Computed values

formula; space group; case; theory; remark; magnetic moment per atom [μ_B/atom]
tetragonal Co4Zn(110); I4/m; 3.9 Å slab; WC; -; 1.41
tetragonal LaCo2As2(101); I4/mmm; 11.2 Å slab; optB86b-vdW; -; 0.16
monoclinic VPt3S2Se6; Pm; ultrathin sheet, 1L; HSE12s; -; 0.08
BaV2F6; P-31m; (10-11) surface, 14.3 Å film; PBEsol; not the ground state; 0.67
hexagonal CmCl3; P6_3/m; -; DD-r2SCANH; -; 1.75
orthorhombic FePd3Cu(001); Cmcm; 3.9 Å slab; LDA; -; 0.85
U4Ir4GaSn; P4/m; -; PBEsol+SOC; doubtful; 0.19
tetragonal MnGe2(100); I4/mcm; 11.7 Å slab; optB86b-vdW; -; 0.78
MnAl4; -; film, in (110) orientation,, ~9 Å slab cut parallel to the {210} planes of the cubic parent structure; PBEsol; -; 0.41
MnPtCuAl; -; film, in (110) orientation,, thickness ≈ 11 Å, Cd substituted for the outermost Al; HSE06; -; 1.11
ZnVO3; Cmcm; (010) surface, 15.2 Å film; r²SCAN; -; 0.20
W2IrRh; -; film, in (110) orientation,, thickness ≈ 8 Å, Co substituted for the outermost Rh; PBEsol; -; 0.05
orthorhombic Mn3FeC4; Pmm2; -; HSE06; doubtful: the cell isn't fully relaxed; 1.50
CsCo2S2; I4/mmm; (101) surface, 3.6 Å film; r²SCAN; -; 0.60
NiAu2; -; film, in (001) orientation,, thickness ≈ 13 Å, Ag substituted for the outermost Au; LDA; -; 0.06
tetragonal YCrO4(110); I4_1/amd; 7.5 Å slab; r²SCAN; -; 0.17
monoclinic Mn2FePtNi8; Cm; -; WC; -; 1.24
cubic Co(111); Fm-3m; 6.0 Å slab; TM; -; 1.77
Co5Cu2; R-3m; (11-20) surface, 4.9 Å film; r²SCAN; -; 1.36
trigonal Cs2LiCrBr6(10-10); P-3m1; 12.9 Å slab; vdW-DF2; -; 0.30
orthorhombic NiSeO3(100); Pnma; 8.8 Å slab; PBEsol; not the ground state; 0.40
PdNi4Cu4; I4/mmm; (110) surface, 10.7 Å film; r2SCAN+rVV10; -; 0.32
Hf2FeCu; P4/mmm; (110) surface, 4.4 Å film; HSE06; -; 0.09
Rh2Ni2Cu3; C2/m; -; r²SCAN; -; 0.40